First-principles data

compound & symmetry & functional & result \\
\hline
NbSn4 & I-42m & PET-OMat-S (machine-learned potential) & C44 36.02 GPa; maximum zone-centre phonon frequency ω_max of the modelled cell 226.9 cm^-1; Hill-averaged Poisson ratio 0.317; vL (polycrystal) 3.727 km/s; aggregate shear-wave velocity VS 1.930 km/s; θD from the mean sound velocity 217.1 K \\
SrCa3Cu4 & P3m1 & PET-OMAD-S (machine-learned potential) & C44 8.51 GPa; Hill-averaged Poisson ratio 0.300; vL (polycrystal) 3.589 km/s; aggregate shear-wave velocity VS 1.920 km/s; θD from the mean sound velocity 213.5 K \\
KAu2P & I-42d & PBEsol & C44 2.82 GPa \\
silver aluminum sulfide & P4_2/m & PET-MAD-S 1.6 (machine-learned potential) & C44 2.37 GPa; Hill-averaged Poisson ratio 0.243; vL (polycrystal) 2.457 km/s; aggregate shear-wave velocity VS 1.432 km/s; θD from the mean sound velocity 156.8 K \\
TaPt3 & Pm-3m & r2SCAN & C44 68.63 GPa; Hill-averaged Poisson ratio 0.383; vL (polycrystal) 4.332 km/s; aggregate shear-wave velocity VS 1.889 km/s; θD from the mean sound velocity 253.7 K \\
Nb2Ru & P-3m1 & MACE-MPA-0 (machine-learned potential) & C44 84.63 GPa; Hill-averaged Poisson ratio 0.356; vL (polycrystal) 5.853 km/s; aggregate shear-wave velocity VS 2.771 km/s; θD from the mean sound velocity 363.9 K \\
BaLiBi & P63/mmc & MACE-MPA-0 (machine-learned potential) & C44 21.55 GPa; Hill-averaged Poisson ratio 0.197; vL (polycrystal) 3.014 km/s; aggregate shear-wave velocity VS 1.852 km/s; θD from the mean sound velocity 189.0 K \\
Nb2Ga & I4/mmm & PET-MAD-S 1.6 (machine-learned potential) & C44 62.26 GPa; Hill-averaged Poisson ratio 0.311; vL (polycrystal) 5.308 km/s; aggregate shear-wave velocity VS 2.780 km/s; θD from the mean sound velocity 357.7 K \\
Be3HgS4 & P-43m & PBEsol+D3(BJ) & C44 46.62 GPa; Hill-averaged Poisson ratio 0.313; vL (polycrystal) 5.610 km/s; aggregate shear-wave velocity VS 2.928 km/s; θD from the mean sound velocity 384.2 K \\
Pd2CuGe & Fm-3m & BEEF-vdW & C44 53.41 GPa; Hill-averaged Poisson ratio 0.435 \\
Co3CuN & Pm-3m & vdW-DF-C09 & C44 83.83 GPa; highest spin moment of any atom 1.125 Bohr magnetons; Hill-averaged Poisson ratio 0.301; vL (polycrystal) 6.593 km/s; aggregate shear-wave velocity VS 3.519 km/s; θD from the mean sound velocity 542.0 K \\
MgAl2GeO6 & R-3 & MACE-MPA-0 (machine-learned potential) & C44 46.25 GPa; Hill-averaged Poisson ratio 0.246; vL (polycrystal) 7.964 km/s; aggregate shear-wave velocity VS 4.624 km/s; θD from the mean sound velocity 701.5 K \\